1. Mg3Se2Te (Imm2): DFT-LDA (remark: without LO-TO splitting) highest optical phonon frequency at Γ 296 cm⁻¹